Calculated properties

Cl2 F2 Ni1 Tl2 (space group C2/m) was studied in r2SCAN+U+rVV10, where its nearest neighbours (Ni–F) equals 1.97 Å, its nearest neighbours (Ni–Cl) equals 2.45 Å and its nearest neighbours (Tl–F) equals 2.57 Å.
Be1 F6 Tl1 Y1 (space group P2$_1$/m) was studied in r²SCAN, where its nearest neighbours (Be–F) equals 1.53 Å, its nearest neighbours (Y–F) equals 2.24 Å and its nearest neighbours (Tl–F) equals 2.81 Å.
Fr2CuI5 (space group Fmmm) was studied in r2SCAN+rVV10, where its nearest neighbours (Cu–I) equals 2.44 Å, its nearest neighbours (I–I) equals 3.00 Å and its nearest neighbours (Fr–I) equals 3.94 Å.
Cs4 Np3 O12 Rb1 (space group I4/mmm) was studied in r2SCAN+U, where its nearest neighbours (Np–O) equals 1.83 Å, its nearest neighbours (Rb–O) equals 2.65 Å and its nearest neighbours (Cs–O) equals 3.18 Å.
Within r²SCAN, Ni1 Pd2 Pt1 (space group P4/mmm) is found to have a nearest neighbours (Ni–Pt) of 2.71 Å and a nearest neighbours (Pd–Pd) of 2.71 Å.
Within r²SCAN, Ca8Rh (space group Fm-3m) is found to have a nearest neighbours (Ca–Rh) of 2.75 Å and a nearest neighbours (Ca–Ca) of 3.89 Å.
Within r²SCAN, Fe1 Ge2 Sc2 (space group Pbam) is found to have a nearest neighbours (Fe–Ge) of 2.53 Å and a nearest neighbours (Sc–Ge) of 2.71 Å.
Within r2SCAN+rVV10, Np1 S6 Sr2 Y1 (space group P2$_1$/c) is found to have a nearest neighbours (Np–S) of 2.59 Å, a nearest neighbours (Y–S) of 2.69 Å and a nearest neighbours (Sr–S) of 2.96 Å.
BaSr2SnCl8 (space group Pmmm) was studied in r2SCAN+rVV10, where its nearest neighbours (Sn–Cl) equals 2.96 Å, its nearest neighbours (Sr–Cl) equals 3.00 Å and its nearest neighbours (Ba–Cl) equals 3.10 Å.
Co2 Ge2 Y1 (space group P4/nmm) was studied in r²SCAN, where its nearest neighbours (Co–Ge) equals 2.33 Å and its nearest neighbours (Y–Ge) equals 3.08 Å.
Within r2SCAN+rVV10, ZnGa2Te4 (space group P-42m) is found to have a nearest neighbours (Ga–Te) of 2.64 Å and a nearest neighbours (Zn–Te) of 2.64 Å.
Within r²SCAN, C1 Ti1 W1 (space group P2$_1$/c) is found to have a nearest neighbours (W–C) of 2.10 Å and a nearest neighbours (Ti–C) of 2.11 Å.
La1 O6 Sr2 W1 (space group P-1) was studied in r2SCAN+U, where its nearest neighbours (W–O) equals 1.93 Å, its nearest neighbours (La–O) equals 2.30 Å and its nearest neighbours (Sr–O) equals 2.47 Å.
Ni13Al2 (space group P-1) was studied in r²SCAN, where its nearest neighbours (Ni–Ni) equals 2.42 Å and its nearest neighbours (Ni–Al) equals 2.44 Å.
double perovskite Sr$_2$CaIrO$_6$ was studied in r²SCAN, where its nearest neighbours (Ir–O) equals 1.93 Å, its nearest neighbours (Ca–O) equals 2.27 Å and its nearest neighbours (Sr–O) equals 2.52 Å.
Ag1 Ga1 Pd2 (space group P4/mmm) was studied in r²SCAN, where its nearest neighbours (Pd–Ga) equals 2.59 Å and its nearest neighbours (Pd–Ag) equals 2.87 Å.